1. InSbS2 in P4/mmm, no. 123: DFT-HSE06 theoretical VBM–CBM gap 0.00 eV
2. SeICl in P1, no. 1: rVV10 theoretical VBM–CBM gap 0.56 eV